1. B7N2P3As2 (Imm2): PBEsol lowest optical phonon frequency at Γ (imaginary shown as negative) 111.6 cm⁻¹
2. AgO4I (I-42m): revPBE+D3(BJ) lowest optical phonon frequency at Γ (imaginary shown as negative) 72.11 cm⁻¹
3. willemite-II Si3N4 (I-43d), at 12 GPa: GFN1-xTB (tight binding) lowest optical phonon frequency at Γ (imaginary shown as negative) 228.5 cm⁻¹
4. WS2 (P63/mmc), +4.5% uniaxial strain along [1-100]: GFN1-xTB (tight binding) lowest optical phonon frequency at Γ (imaginary shown as negative) 21.02 cm⁻¹
5. ordered In0.4Ga0.6P (C2): GFN1-xTB (tight binding) lowest optical phonon frequency at Γ (imaginary shown as negative) 79.64 cm⁻¹
6. AlGaNP (R3m), at 2.5 GPa: PBEsol+D3(BJ) lowest optical phonon frequency at Γ (imaginary shown as negative) 107.9 cm⁻¹
7. BiCdBaF (P4/nmm), +2% uniaxial strain along [001], other dimensions held: PET-MAD-S 1.6 (machine-learned potential) lowest optical phonon frequency at Γ (imaginary shown as negative) 42.28 cm⁻¹
8. Nb2S5 (Pmmn): r2SCAN lowest optical phonon frequency at Γ (imaginary shown as negative) 19.12 cm⁻¹